Computed values

Th6Mn23-type Zr6Fe23, (100)-oriented surface / r²SCAN / r2SCAN E_ads(H2O, molecular): -0.88 eV